First-principles data

* α-cristobalite SiO<sub>2</sub>(101) with 4.9 × 10¹⁴ Si-CH<sub>3</sub> cm⁻², etch step (*O)3Si(CH3) + HF(g) + HF(g) → (*O)2SiF(CH3) + *OH + HF(g) (HF breaking the Si-O back bond, with a second HF as the proton's relay), cell area 1.63 nm²: HSE06-D3(BJ)//r²SCAN+rVV10 with a CCSD(T) cluster correction (remark: not checked against measurements; a better way to the gas may need less) energy required to desorb the volatile reaction product 0.15 eV
* surface step N<sub>2</sub>H<sub>4</sub>* + I* → NH<sub>2</sub>NH* + HI* on an Mo(110) slab carrying 5.3 preadsorbed I atoms per nm², supercell area of 1.12 nm²: harmonic transition-state theory on r²SCAN+rVV10//rev-vdW-DF2 (remark: the same calculation in rev-vdW-DF2 missed its lab check on clean surfaces' barriers; the layer rearranges into a higher form than its reference, and a lower one may exist; the barrier may be too high, as the path starts above the reactants' lowest state) log₁₀(k<sub>1</sub>/s⁻¹), forward step, per site with θ = 1 for each adsorbed reactant, T = 200 °C -5.0, log₁₀(k<sub>1</sub>/s⁻¹), forward step, per site with θ = 1 for each adsorbed reactant, T = 300 °C -1.8, log₁₀(k<sub>1</sub>/s⁻¹), forward step, per site with θ = 1 for each adsorbed reactant, T = 400 °C 0.5
* hydroxylated α-Al<sub>2</sub>O<sub>3</sub>(0001) surface with 15.3 bridging OH groups per nm², band of the bend of OH bonded to two Al (the 2nd highest in wavenumber of 3 such; one mode per cell) at the reacting site after the step O-H* + (O)2HfCl2* → (O)3HfCl* + HCl (earlier: HfCl4 binds at O-H and loses Cl as HCl, then the grafted group loses Cl as HCl to another O-H), 1.4 nm² surface cell: rev-vdW-DF2 (remark: not checked against measurements; the product may have lower forms) IR intensity per cell with the field normal to the surface 4.6 km/mol
* fluorinated (-111) surface of monoclinic HfO<sub>2</sub> with 18.3 F atoms per nm², surface Hf atom (bonded to 3 O, 4 F and H; 2.2 Å below the adsorbate-free surface's top heavy atom) beside intact adsorbed ZnEt2, adsorbed at an areal density of 0.76/nm²: r²SCAN on r²SCAN+rVV10 geometries (remark: the surface is metastable, as it has a lower form; a bond of the surface opens; less sure, as electrons probably drifted into a level that the hole pulls down) Q<sub>Bader</sub> of Hf (final state, incl. core-hole charge) 2.74 e
* second transition state for breaking the Si-N bond between Si(NH<sub>2</sub>)(OH)<sub>2</sub> and N(SiH<sub>3</sub>)<sub>2</sub> by HF plus H<sub>3</sub>PO<sub>4</sub> in water, in a cluster model of silicon nitride, 3 further explicit waters, etchant at 1 mol/L, its parts already together, associative path; at this point: H transfer: ωB97M-V/SMD//B3LYP-D4 Wiberg bond index of the Si–N bond to the leaving group 0.56, IAO partial charge of the central Si 1.86 e, leaving-nitrogen IAO charge -1.24 e
* clean InP(110), surface In atom (bonded to 3 P, and to Cl of the adsorbate; 0.3 Å below the adsorbate-free surface's top heavy atom) beside reacted SiCl4 (split into Cl3Si (on P) and Cl (on In)), adsorbed at an areal density of 0.68/nm²: r²SCAN on r²SCAN+rVV10 geometries (remark: other products may be lower) Bader effective charge of indium in the ground state 1.10 e, Q<sub>Bader</sub> of In (final state, incl. core-hole charge) 1.28 e
* pristine W(110) slab, band of the symmetric Mo-C stretch of C bonded to Mo and O (one mode per cell) at the reacting site after the step Mo(CO)6 → Mo(CO)5* + CO*, 1.1 nm² surface cell: r²SCAN+rVV10 (remark: such values missed their lab check in r2SCAN+rVV10; the product may have lower forms) harmonic vibrational frequency 410 cm⁻¹
* scission of surface-bound CF<sub>3</sub>C(O)CO into surface-bound CF<sub>3</sub>CO and CO on Ir(100): harmonic transition-state theory on optB88-vdW//rev-vdW-DF2 (remark: the same calculation in rev-vdW-DF2 missed its lab check on barriers) log10 k<sub>fwd</sub> (s⁻¹) at 200 °C 12.4, log10 k<sub>fwd</sub> (s⁻¹) at 300 °C 12.6, log10 k<sub>fwd</sub> (s⁻¹) at 400 °C 12.7, log10 of the reverse rate coefficient in s⁻¹ per surface site at 300 °C, for unit coverages of the reacting species -2.3
* initially bare tetragonal SrTiO3(001), TiO2-ended, after adsorbing 7.4 HF per nm², removal of one surface atom as SrF2(g), 1.21 nm² cell: r²SCAN+rVV10 (remark: not checked against measurements; a rebuilt layer, which a real surface needn't reach; an upper bound) lowest-energy removal cost among the sites examined, any ligands taken off the surface 5.58 eV
* C (space group Fd-3m), substitutional Bi atom, electrically neutral, paramagnetic with 1 unpaired e⁻: r2SCAN Bi displacement from the ideal lattice site 0.03 Å
* clean (-111) face of m-ZrO<sub>2</sub>, reaction Ti(NMe2)4 → Ti(NMe2)3* + NMe2* (dissociative adsorption), cell area 1.33 nm²: r²SCAN+rVV10 saddle-point distance R(Ti···O) of the bond formed in the reaction 1.84 Å, saddle-point distance R(N···Zr) of the bond formed in the reaction 2.17 Å, saddle-point distance R(Ti···N) of the bond broken in the reaction 3.03 Å
* supported Pt_2 cluster on bare RuAl(110), without surface reaction: r²SCAN+rVV10 (remark: this method missed its lab check; the program warned about an electronic state; the slab's magnetism may be an artefact) energy of the heaped or upright form relative to the flat-lying form 3.07 eV
* Re atom dissolved interstitially in amorphous Ru<sub>80</sub>P<sub>20</sub>, seeded in the largest open-volume sites and relaxed, site-averaged: r2SCAN (remark: not checked against measurements; a learned potential made the glass) solution energy with bulk rhenium as the reference state 0.89 eV, saddle-point solution energy of the lowest-barrier hop vs. bulk Re 2.11 eV
* HfSiO<sub>4</sub> (space group I4<sub>1</sub>/amd), Y dopant on a Hf site neighboring an Y dopant on a Hf site, charge 0, spin 1, about C2h symmetry, nucleus: Y with 8 O at 2.13 to 2.45 Å, part of the defect, 2.35 Å from the atom with the most spin, mean of 2 alike: r²SCAN on HSE06 geometries local spin population from Voronoi analysis -0.010 electrons
* the reaction Rh(acac)(cod)* → Rh(CH3C(O)CHC(CH2)O)(cod)* + H* on Rh(211), acac: acetylacetonate, cod: 1,5-cyclooctadiene: rev-vdW-DF2 (remark: this method missed its lab check) activation energy (E<sub>a</sub>) relative to the adsorbed reactant state 0.39 eV, E<sub>TS</sub> − E(gas-phase reactant) -3.12 eV
* IrO<sub>2</sub> (space group P4<sub>2</sub>/mnm), S in an interstitial position, kick-out geometry (lowest energy), S in the O site with the ejected O nearby, 1 O neighbours of S, host O moved off lattice positions, S source H<sub>2</sub>S, by-product H<sub>2</sub>: r²SCAN+rVV10 on rescaled r²SCAN geometries (remark: not checked against measurements) dissolution energy neglecting zero-point vibrations 4.32 eV, ΔE<sub>sol</sub> (with r2SCAN ZPE correction) 4.28 eV
* F/NH-terminated β-Si<sub>3</sub>N<sub>4</sub>(0001) (6.0 F/nm², 6.0 NH/nm²), etch step (*N)SiF3 + H(g) → *NH + SiF3(g) (H• breaking the last Si-N back bond, from the N side; once the site has reacted with 2 HF), cell area 1.50 nm²: HSE06-D3(BJ)//r²SCAN+rVV10 (remark: one edge is a state of the slab's back) computed pre-reaction bandgap of the thin slab with surface states 5.00 eV, vacuum-referenced highest occupied eigenvalue of the slab prior to the step -7.04 eV, E<sub>LUMO</sub> (slab, before reaction, vs. vacuum) -2.04 eV, computed thin-slab band gap including surface states after the reaction step and removal of any gaseous product 5.03 eV, E<sub>HOMO</sub> of the reacted slab (E<sub>vac</sub> = 0, any gas product removed) -6.72 eV, E<sub>LUMO</sub> − E<sub>vac</sub> of the slab (after the step, any gaseous product desorbed) -1.69 eV
* monoclinic HfO<sub>2</sub>(010) with platinum(111) top and bottom electrodes, O atom (bonded to 3 Hf at 1.98 to 2.17 Å; 3.7 Å from the defect's centre; 4.4 Å into the monoclinic HfO2(010) from the electrode's outer plane) at C on O's site (1.3 Å outside the electrode's outer plane) in a stack: PBEsol ΔSCF on r²SCAN geometries (remark: atoms' shifts narrowly missed their lab check; one small model of the interface; atoms move off their sites; the oxide's binding energies are probably too high) O 1s XPS peak position in binding energy (E<sub>F</sub> = 0, calibrated to one measured peak) 530.33 eV
* amorphous Ga2O3, O atom (bonded to 3 Ga; 3.85 Å from the defect) (the higher in coupling of 2 such) at an O vacancy (charge +2; the missing O was bonded to 3 Ga; nearest metals Ga at 1.7 Å, Ga at 2.1 Å, Ga at 2.8 Å, Ga at 3.1 Å and Ga at 3.6 Å): LAK on r²SCAN geometries (remark: such values missed their lab check; a learned potential made the glass; includes a lasting rearrangement of the glass) C_Q(¹⁷O) 5.13 MHz
* reaction Ni(EtCp)2(g) + 5 CH3CH(CH3)OH(g) → Ni(s) + 5 CH3C(CH3)O(g) + 7 C2H4(g): ωB97M(2) with measured sublimation enthalpies (remark: the same calculation in ωB97M-V missed its lab check) ΔH<sub>r</sub> at 298 K 5.55 eV
* hydroxylated anatase TiO2(001), with 4.7 terminal OH per nm², C atom (in C12H21O2Ti; bonded to 3 C and Ti; one of 5 alike) of the adsorbed product of the step O-H* + Ti(C5Me5)(OMe)3 → O-Ti(C5Me5)(OMe)2* + MeOH, coverage 0.78 per nm²: r²SCAN ΔSCF on r²SCAN+rVV10 geometries (remark: its lab check passed, but had no case like this; the real surface's full reconstruction is left out; the product may have lower forms) binding energy E<sub>b</sub> of the carbon 1s level with respect to the vacuum level of the surface without adsorbates (calibrated to one measured line) 289.78 eV
* amorphous ternary oxide containing indium and gallium in a mole ratio of 1 to 5, Ga atom (bonded to 5 O; 3.59 Å from the defect) at an O vacancy holding one H (charge +1; as H on metal; the missing O was bonded to 3 Ga; nearest metals Ga at 1.8 Å, Ga at 2.0 Å, Ga at 2.1 Å, Ga at 3.1 Å and Ga at 3.6 Å): LAK on r²SCAN geometries (remark: such values missed their lab check; a learned potential made the glass) ⁷¹Ga quadrupolar coupling constant C_Q 27.1 MHz
* CF(ads) → C(ads) + F(ads) on Ru(0001) covered with 3.9 O atoms nm⁻², supercell area of 1.02 nm²: rev-vdW-DF2 C-F bond length in the transition state (breaking bond) 1.84 Å, abs(ν<sub>imag</sub>) at the TS, rigid slab 247 cm⁻¹, q<sub>Bader</sub>(ads) at the TS -0.90 e, zero-point energy correction to the forward activation energy -0.05 eV
* a shorted capacitor of tetragonal (P42/nmc) ZrO2 (100) between O-ended IrO2(100) electrodes, 8 cation planes thick, clamped to the polar phase's lattice, pseudocubic indices, fourfold axis in the plane along the polar phase's long axis, rutile IrO2 strained to fit the film, single domain: r²SCAN+rVV10 (remark: not checked against measurements; an electrode reconstructed in the reference capacitor; an interface reacted in the reference capacitor; the film didn't stay polar in the reference capacitor) energy relative to the same capacitor with a film that started polar -1 meV per formula unit